First-principles data

formula	space group	case	functional	remark	result	experiment
trigonal Sn₃Ge₂Si₇	P3m1	Al atom occupying a Si lattice site (site 7 of 7), 1 in 21	r2SCAN+SOC	doubtful: it includes the strain energy of another functional's geometry	substitution energy 0.5 eV	-
LaFe2C2	Fddd	-	PET-OMat-S (machine-learned potential)	without LO-TO splitting	top optical phonon 707 cm⁻¹	-
ScBi2InO6	R3	Sn substituting for Bi (site 2 of 2), 1 in 8	r2SCAN+rVV10	-	net spin moment of the cell 1 μB; largest spin moment on one atom 0.208 μB	-
monoclinic CuSO₄	P2₁/m	ultrathin sheet, 2 layers	HSE06+D3(BJ)	not the ground state	electron affinity 5.6 eV	-
(1 1 0) tetragonal ZrPdIn₂ surface	P4/mmm	6.8 Å film	MVS	-	work function 4.2 eV	-
L12 VCo₃	-	Zn atom occupying a vanadium lattice site, 1 in 8	DFT (PBEsol)	-	density of states within about 0.4 eV of the Fermi level 1.173 states/eV per atom	-
tetragonal SrCa₂Zn₂	P4/mbm	-	DFT (PBEsol)	-	energy of formation -0.1 eV per atom	-
Heusler TiCo2Al	Fm-3m	W substituting for Ti, 1 in 8	r2SCAN+rVV10	-	density of states within about 0.4 eV of the Fermi level 0.329 states/eV per atom; spin polarisation near the Fermi level 90.96 %; net spin moment of the cell 10 μB; largest spin moment on one atom 0.943 μB	-
orthorhombic ordered GaP₀.₇₅As₀.₂₅	P222₁	-	hybrid DFT (HSE06)	-	computed widest gap near the Fermi level 2.136 eV; computed gap between filled and empty levels 2.136 eV	GaP0.75As0.25 (alloy, F-43m): band gap = 2.12 eV (300 K, indirect, single-crystal epitaxial film, optical measurement)
(11-20) rhombohedral Mg₃N₂ surface	R-3c	10.8 Å film	BEEF-vdW	-	ionization potential 3.2 eV	-
(0 1 0) monoclinic Ru₃Co₂Ni₂ surface	Cm	3.9 Å film	DFT (PBEsol)	-	density of states within about 0.2 eV of the Fermi level 1.582 states/eV per atom; spin polarisation near the Fermi level -16.41 %; largest spin moment on one atom 1.681 μB	-
YLuSc2InN5	C2	-	DFT (r2SCAN)	-	volume 13 Å³ per atom	-
Ba2Pt4Ga3Sb	C222	Y substituting for Ba, 1 in 6	DFT (r2SCAN)	-	lattice constant a 6.414 Å; lattice constant b 6.558 Å; lattice constant c 10.16 Å; mean distance from the doped site to its 18 nearest neighbours 3.439 Å; change in volume per atom -1.767 %	-
orthorhombic Zr₃Hf₂TiGeSi₂	Amm2	-	PET-MAD-S 1.6 (machine-learned potential)	-	energy of formation -0.8 eV per atom	-
(10-10) hexagonal MgAl₂B₆ surface	P6/mmm	18.2 Å film	r2SCAN+D4	doubtful: it includes the strain energy of another functional's geometry	surface energy 3.0 J/m²	-
(0 1 0) orthorhombic Y₂IrSi surface	Amm2	8.3 Å film	r2SCAN+D3(BJ)-ATM+SOC	-	work function 3.5 eV	-
(1 0 0) orthorhombic FrAuSe surface	Cmcm	7.3 Å film	DFT (PBEsol)	-	electron affinity 2.5 eV	-
(1 0 0) tetragonal Cd₃Zn₂SeTe₄ surface	I-4m2	4.4 Å film	BEEF-vdW	-	electron affinity 3.9 eV	-
rhombohedral ordered In₀.₈₇₅Ga₀.₁₂₅Se	R3m	ultrathin sheet, 1 layer	vdW-DF	-	electron affinity 4.8 eV	-
Mg2Cd4ZnSe7	R3m	neutral Mg vacancy (site 1 of 2), 42-atom cell	DFT (r2SCAN)	-	mean outward shift of the defect site's first shell of neighbours -0.062 Å; largest shift of a host atom 0.254 Å	-
Pd₂AsTe	-	(11-20)-oriented film, about 8 Å thick	DFT-LDA	-	density of states within about 0.2 eV of the Fermi level 0.474 states/eV per atom	-
tetragonal PbSe₂	I4/mcm	Mn atom occupying a Pb lattice site, 1 in 8	mBJ	-	computed widest gap near the Fermi level 0.510 eV; computed gap between filled and empty levels 0.510 eV	-
B8 AlP	-	neutral Al vacancy, 72-atom cell	DFT (r2SCAN)	-	density of states within about 0.4 eV of the Fermi level 0.239 states/eV per atom	-
orthorhombic Ta₂O₅	Pmmn	Zr atom occupying a Ta lattice site, 25% Zr	DFT-LDA	doubtful	net spin moment of the cell 0.308 μB; largest spin moment on one atom 0.139 μB	-